Calculated properties

Al₂S₂Se [I4₁md, tetragonal], neutral S vacancy, 40 atoms per supercell
functional: AM05
calculated largest energy gap near the Fermi level: 2.098 eV
calculated energy separation between the highest filled and lowest empty states: 2.098 eV